Simulation summary

We ran PBEsol (partly with r2SCAN force constants) + T-matrix and Boltzmann transport on a vacancy on O's site in ZnInGaO4 [R3m] (ordered model, (1 Zn + 3 In)-coordinated O site, charge +2, no free-carrier scattering, averaged over directions) (remark: the same calculation in r2SCAN missed its lab check on dopants that give free carriers; the defect's scattering is probably a little low; the real, disordered material conducts heat much less well; a lower structure may have been missed; this charge state may not be the stable one) and found that its defect density required to reduce the lattice thermal conductivity by 10% at 300 K is 4.2e+19 cm⁻³ and its defect density required to reduce the lattice thermal conductivity by 50% at 300 K is 8.2e+20 cm⁻³.
We ran PBEsol (partly with r2SCAN force constants) + T-matrix and Boltzmann transport on Pb on Mg's site in MgO [Fm-3m] (neutral) (remark: the same calculation in r2SCAN missed its lab check) and found that its defect density required to reduce the lattice thermal conductivity by 10% at 300 K is 1.2e+19 cm⁻³ and its defect density required to reduce the lattice thermal conductivity by 50% at 300 K is 1.9e+20 cm⁻³.
When N_{i} in diamond (C) (charge state +1, free-carrier scattering neglected) is calculated with HSE06 (partly with r2SCAN force constants) + T-matrix and Boltzmann transport (remark: the same calculation in r2SCAN missed its lab check on dopants that give free carriers; from a small supercell, whose images affect the defect strongly), the defect density required to reduce the lattice thermal conductivity by 10% at 300 K is 1.2e+18 cm⁻³ and the defect density required to reduce the lattice thermal conductivity by 50% at 300 K is 1.7e+19 cm⁻³.
We ran r2SCAN + T-matrix and Boltzmann transport on As_{Si} in Si (charge state +1, free-carrier scattering neglected) (remark: this method missed its lab check on dopants that give free carriers) and found that its defect density required to reduce the lattice thermal conductivity by 10% at 300 K is 1.1e+19 cm⁻³ and its defect density required to reduce the lattice thermal conductivity by 50% at 300 K is 1.9e+20 cm⁻³.
We ran r2SCAN + T-matrix and Boltzmann transport on F_{Sb} in GaSb (neutral charge state, relaxed off-site F, interstitial-vacancy-like configuration) (remark: this method missed its lab check) and found that its defect density required to reduce the lattice thermal conductivity by 10% at 300 K is 3.1e+18 cm⁻³ and its defect density required to reduce the lattice thermal conductivity by 50% at 300 K is 4.2e+19 cm⁻³.
We ran HSE06 (partly with r2SCAN force constants) + T-matrix and Boltzmann transport on S_{As} in c-BAs (charge state +1, free-carrier scattering neglected) (remark: the same calculation in r2SCAN missed its lab check on dopants that give free carriers) and found that its defect density required to reduce the lattice thermal conductivity by 10% at 300 K is 9.2e+17 cm⁻³ and its defect density required to reduce the lattice thermal conductivity by 50% at 300 K is 1e+19 cm⁻³.
We ran PBEsol (partly with r2SCAN force constants) + T-matrix and Boltzmann transport on Cr_{Al} in AlN (isotropic average, +1 charge state, 2 unpaired spins, electron-phonon scattering not included) (remark: the same calculation in r2SCAN missed its lab check on dopants that give free carriers; the defect's scattering is probably a little low; leaves out scattering by the defect's spin or reorientation) and found that its defect density required to reduce the lattice thermal conductivity by 10% at 300 K is 1.2e+19 cm⁻³ and its defect density required to reduce the lattice thermal conductivity by 50% at 300 K is 1.8e+20 cm⁻³.
When N_{Ge} in zinc-blende Ge0.5Si0.5 (chemically ordered cell, net defect charge -1, N relaxes away from the substitutional site, carrier scattering of phonons omitted) is calculated with r2SCAN + T-matrix and Boltzmann transport (remark: this method missed its lab check on dopants that give free carriers; the real, disordered material conducts heat much less well; its structure depends on the supercell's size), the defect density required to reduce the lattice thermal conductivity by 10% at 300 K is 8.5e+17 cm⁻³ and the defect density required to reduce the lattice thermal conductivity by 50% at 300 K is 1.7e+19 cm⁻³.
When As_{Hf} in monoclinic HfO2 [P2_1/c, No. 14] (q = -1, without phonon-carrier scattering, orientational average) is calculated with r2SCAN + T-matrix and Boltzmann transport (remark: this method missed its lab check on dopants that give free carriers; the defect's scattering is probably a little low; the host's anharmonic force constants fit less well than usual), the defect density required to reduce the lattice thermal conductivity by 10% at 300 K is 9.4e+19 cm⁻³.
When Au_{In} in InP (charge state 0, 2 unpaired spins) is calculated with HSE06 (partly with r2SCAN force constants) + T-matrix and Boltzmann transport (remark: the same calculation in r2SCAN missed its lab check; leaves out scattering by the defect's spin or reorientation; from a small supercell, whose images affect the defect strongly), the defect density required to reduce the lattice thermal conductivity by 10% at 300 K is 6.2e+17 cm⁻³ and the defect density required to reduce the lattice thermal conductivity by 50% at 300 K is 1e+19 cm⁻³.
When P on Be's site in wurtzite BeO [P63mc] (charge +3, no free-carrier scattering, averaged over directions) is calculated with HSE06 (partly with r2SCAN force constants) + T-matrix and Boltzmann transport (remark: the same calculation in r2SCAN missed its lab check on dopants that give free carriers; the defect's scattering is probably a little low; from a small supercell, whose images affect the defect strongly; the force constants are rough), the defect density required to reduce the lattice thermal conductivity by 10% at 300 K is 4.6e+18 cm⁻³ and the defect density required to reduce the lattice thermal conductivity by 50% at 300 K is 5.5e+19 cm⁻³.
When Na on Ga's site in wurtzite GaN [P63mc] (charge -2, no free-carrier scattering, averaged over directions) is calculated with r2SCAN + T-matrix and Boltzmann transport (remark: this method missed its lab check on dopants that give free carriers; the defect's scattering is probably a little low), the defect density required to reduce the lattice thermal conductivity by 10% at 300 K is 1e+19 cm⁻³ and the defect density required to reduce the lattice thermal conductivity by 50% at 300 K is 1.3e+20 cm⁻³.